With r2SCAN, we obtain for Pr₃Si₂O₇Cl₃ (P2₁, #4) a frequency of the most intense Raman mode of 375 cm-1, a percentage of the total Raman spectral area in the strongest line of 7, a Raman scattering efficiency of the most intense mode of 15 ×10⁻⁹ per cm per sr, a differential Raman cross section per unit volume summed over all lines of 220 ×10⁻⁹ per cm per sr and a Tr(ε∞)/3 of 3.57.

With r2SCAN, we obtain for olivine-type ZnEr₂S₄ a frequency of the most intense Raman mode of 292 cm-1, a percentage of the total Raman spectral area in the strongest line of 15, a Raman scattering efficiency of the most intense mode of 120 ×10⁻⁹ per cm per sr, a differential Raman cross section per unit volume summed over all lines of 810 ×10⁻⁹ per cm per sr and a Tr(ε∞)/3 of 5.50.

With r2SCAN+rVV10 and r2SCAN, we obtain for α-platinic oxide (P6₃mc, #186) a frequency of the most intense Raman mode of 525 cm-1, a percentage of the total Raman spectral area in the strongest line of 62, a Raman scattering efficiency of the most intense mode of 1500 ×10⁻⁹ per cm per sr, a differential Raman cross section per unit volume summed over all lines of 2500 ×10⁻⁹ per cm per sr and a Tr(ε∞)/3 of 7.60.

Calculations on BaYMgNbO6 (P1) with r2SCAN yield a frequency of the most intense Raman mode of 751 cm-1, a percentage of the total Raman spectral area in the strongest line of 27, a Raman scattering efficiency of the most intense mode of 160 ×10⁻⁹ per cm per sr, a differential Raman cross section per unit volume summed over all lines of 610 ×10⁻⁹ per cm per sr and a Tr(ε∞)/3 of 4.31.